Simulation summary

Task: estimate the r2SCAN+rVV10 result for K₄Ag₂InAlAs₄ [C2/m, No. 12].
Answer: formation enthalpy -0.52 eV per atom